According to r²SCAN+rVV10 with HSE06 band edges, a trigonal MgBe₂N₂(0001)/hexagonal WS₂(0001) stack has a valence band offset Ev(MgBe₂N₂) − Ev(WS₂) of 0.55 eV and a conduction band offset Ec(MgBe₂N₂) − Ec(WS₂) of 4.47 eV.

At the r2SCAN meta-GGA level, B in place of Si at the interface of SiO2 on Si(001), model with a dimer (1.69×10¹⁴ per cm²) (remark: energies inside the insulator are largely the cost of charging the slab; an idealized interface; this method failed its lab check) shows a relative energy (O site in bulk-like SiO₂ vs. main interface site) of 2.74 eV.

According to r²SCAN+rVV10, orthorhombic Sr₂Ge(001) covered by orthorhombic Ir₂Si(001) has a shortest interfacial contact distance of 2.48 Å and an interface dipole Δ of 2.77 eV.

According to r²SCAN+rVV10, Fd-3m Si(110) on I-42d CuGaS2(110) (remark: not checked against measurements) has a valence band offset Ev(Si) − Ev(CuGaS₂) of 0.49 eV and a conduction band offset Ec(Si) − Ec(CuGaS₂) of -0.06 eV.

At the r²SCAN+rVV10 level, hexagonal C(0001) covered by cubic ThN(111) shows a work of separation (WoS) of 1.73 J/m2, a shortest interfacial contact distance of 2.65 Å and a work function difference (ThN minus C) of -0.58 eV.

According to r²SCAN with HSE06 band edges, the AlN(0001)–CaSi interface (remark: this method failed its lab check) has an electron barrier height of 1.22 eV and a hole barrier height of 4.39 eV.

At the a dielectric-dependent hybrid+SOC level, β-AlGaO3/β-AlIn0.5Ga0.5O3 on β-Ga2O3(−201) (remark: this method failed a lab check: barrier for holes) shows a valence band offset Ev(β-AlGaO₃) − Ev(β-AlIn₀.₅Ga₀.₅O₃) of -0.406 eV.

At the r2SCAN meta-GGA level, crystalline MoNbN2 on amorphous HfSiO4 with 7 O/nm² between them (remark: a learned potential made the glass; this method failed its lab check) shows an effective work function of 5.946 eV.

According to r2SCAN meta-GGA, the Si(110)–Er₂Pt interface has a specific interfacial energy of 0.09 J/m2.

At the r2SCAN meta-GGA level, amorphous HfSiO₄ covered by Al₃W (remark: a learned potential made the glass) shows a work function of the separated electrode of 4.216 eV and a W_sep (unrelaxed) of 0.990 J/m2.

According to r²SCAN+rVV10, tetragonal PbTiO₃(100) covered by hexagonal NbAu₂(112̄0) has a shortest interfacial contact distance of 2.00 Å and an interface dipole Δ of 1.47 eV.

At the r²SCAN with HSE06 band edges level, ScP on 6H-SiC(000-1) (remark: this method failed its lab check) shows an electron barrier height of 1.84 eV and a hole barrier height of 1.07 eV.